DFT results

We ran HSE06 hybrid DFT on a neutral La vacancy defect (Vac_La) (site 1 of 5) in La12Y3In (space group P4/mmm) (32-site supercell, all Δμ = 0 relative to the elemental phases) (remark: doubtful: it includes the strain energy of another functional's geometry) and found that its energy of formation is 1.1 eV. When a neutral Fe vacancy defect (Vac_Fe) in FeGa4 (space group Im-3m) (iron-rich, 25 atoms/cell) is calculated with MACE-MPA-0 (machine-learned potential), the energy of formation is 1.9 eV. When a neutral Rh vacancy in Hf2Rh (space group Fd-3m) (24-atom cell, Rh-rich) is calculated with WC (remark: doubtful: it includes the strain energy of another functional's geometry), the energy of formation is 3.4 eV. When a neutral N vacancy defect (Vac_N) (next to 4 In and 2 Sc) in Sc2In3GaN6 (space group C2/m) (36-site supercell, all Δμ = 0 relative to the elemental phases) is calculated with MACE-MPA-0+D3(BJ) (machine-learned potential), the energy of formation is 1.6 eV.